We ran MACE-MPA-0 (machine-learned potential) on ordered Pt2Ge0.5Si0.5 (space group #59) (remark: doubtful: it relaxed to a cell whose proportions differ from the given one's by over 8%; without LO-TO splitting) and found that its highest-frequency Γ mode without LO–TO splitting is 371 cm⁻¹.